Calculated properties

| Formula | Symmetry | System | Functional | Result |
|---|---|---|---|---|
| Er-Cu-Ga compound Er3CuGa3 | C2/m | - | DFT-r2SCAN | density ρ 8.79 g/cc; decomposition energy ΔEd (compound minus competing phases) 15 meV per atom; total density of states (TDOS) at EF 0.45 per eV per atom |
| chalcopyrite TlAgS2 | - | - | DFT-r2SCAN | density ρ 6.07 g/cc; decomposition energy ΔEd (compound minus competing phases) 7 meV per atom; E_coh 2.94 eV atom⁻¹; total density of states (TDOS) at EF 0.01 per eV per atom |
| Ni2HTeO6 | P1 | - | DFT-r2SCAN | density ρ 5.55 g/cc; decomposition energy ΔEd (compound minus competing phases) 60 meV per atom; E_coh 4.14 eV atom⁻¹ |
| Pd8Pt7TiF48 | R-3 | - | r2SCAN0 | density ρ 6.27 g/cc; decomposition energy ΔEd (compound minus competing phases) 0 meV per atom |
| Cr-Al compound CrAl3 | I4/mmm | without spin polarization | DFT-r2SCAN | density ρ 3.98 g/cc; E_coh 3.60 eV atom⁻¹; total density of states (TDOS) at EF 1.276 per eV per atom |
| Rh-Sn compound Rh2Sn | Pnma | - | DFT-r2SCAN | density ρ 11.40 g/cc; decomposition energy ΔEd (compound minus competing phases) -12 meV per atom; E_coh 5.05 eV atom⁻¹; total density of states (TDOS) at EF 0.55 per eV per atom |
| Pt5ZnP (platinum zinc phosphide) | P4/mmm | - | DFT-r2SCAN | density ρ 16.96 g/cc; decomposition energy ΔEd (compound minus competing phases) -44 meV per atom; E_coh 5.20 eV atom⁻¹; total density of states (TDOS) at EF 0.40 per eV per atom |
| Cs2BiSb2 (cesium bismuth antimonide) | Fmmm | - | r2SCAN+rVV10 | density ρ 5.02 g/cc; decomposition energy ΔEd (compound minus competing phases) 30 meV per atom; E_coh 2.41 eV atom⁻¹ |